With r²SCAN+rVV10, we obtain for hexagonal Cs3Nb2Br9 (No. 194) an rms atomic displacement of cesium per Cartesian direction at 298 K of 0.165 Å, an rms atomic displacement of niobium per Cartesian direction at 298 K of 0.119 Å and an rms atomic displacement of bromine per Cartesian direction at 298 K of 0.151 Å.

With r²SCAN, we obtain for cubic Rb2YPuO6 (No. 225) an rms atomic displacement of rubidium per Cartesian direction at 298 K of 0.095 Å, an rms atomic displacement of yttrium per Cartesian direction at 298 K of 0.064 Å, an rms atomic displacement of plutonium per Cartesian direction at 298 K of 0.053 Å and an rms atomic displacement of oxygen per Cartesian direction at 298 K of 0.095 Å.

With r²SCAN, we obtain for Na4Ga3Si3O12Cl sodalite an rms atomic displacement of sodium per Cartesian direction at 298 K of 0.128 Å, an rms atomic displacement of gallium per Cartesian direction at 298 K of 0.086 Å, an rms atomic displacement of silicon per Cartesian direction at 298 K of 0.082 Å, an rms atomic displacement of oxygen per Cartesian direction at 298 K of 0.108 Å and an rms atomic displacement of chlorine per Cartesian direction at 298 K of 0.145 Å.

Calculations on monoclinic Pu2(CN2)3 (No. 12) with r²SCAN yield an rms atomic displacement of plutonium per Cartesian direction at 298 K of 0.077 Å, an rms atomic displacement of carbon per Cartesian direction at 298 K of 0.092 Å and an rms atomic displacement of nitrogen per Cartesian direction at 298 K of 0.105 Å.